Calculated properties

When a defect pair of a scandium atom occupying an aluminum lattice site and a boron atom occupying an aluminum lattice site in AlN (charge +1, spin 1/2, about Cs symmetry, nucleus: N with 4 Al at 1.87 to 1.90 Å, 2.91 Å from the atom with the most spin, mean of 2 alike) is calculated with DD-PBE0 on HSE06 geometries, the isotropic ¹⁴N hyperfine coupling a is 3.42 MHz, the axial ¹⁴N hyperfine coupling b (A∥ = a + 2b) is 2.44 MHz, the quadrupole coupling eQVzz/h of ¹⁴N is 0.13 MHz and the net spin on the atom (in its Voronoi cell) is 0.042 electrons.
When C on B's site next to a vacancy of B in h-BN (space group P63/mmc) (at the measured lattice, charge -1, spin 1/2, about Cs symmetry, nucleus: N with 3 B at 1.44 to 1.50 Å, 2.47 Å from the atom with the most spin) is calculated with PBEsol on HSE06 geometries, the isotropic ¹⁴N hyperfine coupling a is 8.94 MHz, the axial ¹⁴N hyperfine coupling b (A∥ = a + 2b) is 1.35 MHz, the quadrupole coupling eQVzz/h of ¹⁴N is 0.20 MHz and the net spin on the atom (in its Voronoi cell) is 0.022 electrons.
We ran DD-PBE0 on HSE06 geometries on a defect pair of a tin atom occupying a gallium lattice site and a manganese atom occupying a gallium lattice site in GaN (charge 0, spin 5/2, about C1 symmetry, nucleus: N with 2 Ga at 1.92 to 1.93 Å, 1 Sn at 2.00 Å and 1 Mn at 2.09 Å, 2.09 Å from the atom with the most spin) and found that its isotropic ¹⁴N hyperfine coupling a is 1.89 MHz, its axial ¹⁴N hyperfine coupling b (A∥ = a + 2b) is 0.37 MHz, its quadrupole coupling eQVzz/h of ¹⁴N is -1.80 MHz and its net spin on the atom (in its Voronoi cell) is 0.070 electrons.
We ran DD-PBE0 on HSE06 geometries on a technetium atom occupying a silicon lattice site in beta-Si3N4 (space group P6_3/m) (charge +1, spin 1, about Cs symmetry, nucleus: N with 2 Si at 1.76 Å and 1 Tc at 1.92 Å, 1.92 Å from the atom with the most spin) and found that its isotropic ¹⁴N hyperfine coupling a is -1.20 MHz, its axial ¹⁴N hyperfine coupling b (A∥ = a + 2b) is 2.86 MHz, its quadrupole coupling eQVzz/h of ¹⁴N is -1.55 MHz and its net spin on the atom (in its Voronoi cell) is 0.140 electrons.